Computed values

Task: estimate the r2SCAN meta-GGA result for Al8Mo2W [C2/m, No. 12].
Answer: average DOS within approximately ±0.4 eV of the Fermi level 0.165 states/eV per atom

Task: estimate the r2SCAN meta-GGA result for a neutral Ge vacancy (4-fold site) in Ge2SiC [R3m] (28-atom cell) (remark: doubtful: the average over energy may be far from the value at the Fermi level itself, and can even change the other way).
Answer: average DOS within approximately ±0.4 eV of the Fermi level 0.102 states/eV per atom

Task: estimate the rev-vdW-DF2 result for a Hf dopant on a Ca site in Rh2CaGe2 [I4/mmm, No. 139] (sublattice concentration 1/5).
Answer: average DOS within approximately ±0.4 eV of the Fermi level 0.407 states/eV per atom

Task: estimate the vdW-DF3-opt2 result for gamma-MoC [P-6m2, No. 187].
Answer: average DOS within approximately ±0.4 eV of the Fermi level 0.235 states/eV per atom

Task: estimate the HSE06 hybrid DFT result for a Ga dopant on a Cu site (next to 2 Ag, 6 Cu and 4 Pd) in Cu5AgPd2 [I4/mmm, No. 139] (sublattice concentration 1/20).
Answer: average DOS within approximately ±0.4 eV of the Fermi level 0.210 states/eV per atom

Q: What does HISS give for an In dopant on a Sn site in SnCuPd2 [P4/mmm, No. 123] (sublattice concentration 1/8)?
A: The average DOS within approximately ±0.4 eV of the Fermi level is 0.341 states/eV per atom.

Task: estimate the r²SCAN+SOC result for Ga substituting for Ge (next to 1 C) in Ge2Si3C5 [P1] (1 in 8).
Answer: average DOS within approximately ±0.4 eV of the Fermi level 0.081 states/eV per atom

Q: What does HSE06 hybrid DFT give for a neutral Ti vacancy (next to 8 Cu and 4 Ti) in Cu4AgTi3 [Pmm2, No. 25] (32-atom supercell)?
A: The average DOS within approximately ±0.4 eV of the Fermi level is 0.538 states/eV per atom.

Q: What does r²SCAN+SOC give for a neutral Al vacancy (next to 2 Al and 8 Mg) in BaMg9Al3 [P-1] (26-atom cell)?
A: The average DOS within approximately ±0.4 eV of the Fermi level is 0.389 states/eV per atom.

Q: What does DFT (PBEsol) give for a Ga dopant on a Fe site in FeCu3S4 [I-42m, No. 121] (sublattice concentration 1/4)?
A: The average DOS within approximately ±0.4 eV of the Fermi level is 0.609 states/eV per atom, the spin polarisation of the electronic states near the Fermi level is 14.66 %, the M_tot per cell is 6.904 Bohr magnetons and the largest local magnetic moment (spin contribution) is 2.269 Bohr magnetons.

Task: estimate the r2SCAN meta-GGA result for a Pb dopant on an Al site in Al3NiTa2 [R-3m, No. 166] (sublattice concentration 1/12).
Answer: average DOS within approximately ±0.4 eV of the Fermi level 0.456 states/eV per atom

Q: What does r²SCAN+SOC give for a neutral Sr vacancy in Sn3Zn4AuSr2 [P-4m2, No. 115] (30-atom supercell)?
A: The average DOS within approximately ±0.4 eV of the Fermi level is 0.334 states/eV per atom.